At the HISS level, the (Cl_C–C_Si) defect complex in 4H-silicon carbide (hexagonal C site plus cubic (k) Si site, M(q = 0) = 1 μ_B, M(q = -1) = 0 μ_B) (remark: the same atoms are lower as another defect; depends on the cell's size; such barriers missed their lab check, and real ones can be far lower) shows a classical electron capture barrier at charge 0 from the configuration coordinate diagram of 0.01 eV and a Marcus-theory energy barrier to electron capture, initial charge 0 of 0.02 eV.
At the DD-r2SCAN level, the (V_O–Ba_Hf) defect complex in monoclinic hafnia (No. 14) (3-fold Hf-coordinated O site, mean distance 2.08 Å, total magnetic moment 0 μB for q = -2 and 1 μB for q = -3) (remark: a lower electronic state was found; such barriers missed their lab check, and real ones can be far lower) shows a classical electron capture barrier at charge -2 from the configuration coordinate diagram of 0.03 eV and a Marcus-theory energy barrier to electron capture, initial charge -2 of 0.04 eV.
At the HSE06 level, Se_N in wurtzite aluminum nitride (No. 186) (total magnetic moment 0 μB for q = +1 and 1 μB for q = 0) (remark: from an extrapolated curve; such barriers missed their lab check, and real ones can be far lower) shows a classical electron capture barrier at charge +1 from the configuration coordinate diagram of 0.15 eV and a Marcus-theory energy barrier to electron capture, initial charge +1 of 0.16 eV.